Computed values

At the SevenNet-0 (machine-learned potential) level, the point defect V$_\text{Te}^{0}$ (site 1 of 3) in WMoSTe$_3$ in P3m1 (under +2.4% of biaxial strain in the (0001) plane (on the ordered crystal's own axes), 24-atom cell, from the pure elements) (remark: doubtful: it includes the strain energy of another functional's geometry) shows a formation energy E$_f$ of 1.94 eV.
At the PET-OMat-S (machine-learned potential) level, the point defect V$_\text{Y}^{0}$ in YScInN$_3$ in P3m1 (24-atom cell, from the pure elements) shows a formation energy E$_f$ of 7.94 eV.